Simulation summary

formula, symmetry, theory, mean atomic volume [Å^3/atom]
K2PdNiH6, P-3m1, GGA-PBEsol, 13.4